Simulation summary

[optB88-vdW//rev-vdW-DF2] NH* + O* → OH* + N* on tetragonal WSi₂ (112), Si-terminated surface (remark: not checked against measurements; the surface itself rearranges): ΔrE for separately adsorbed species = 0.02 eV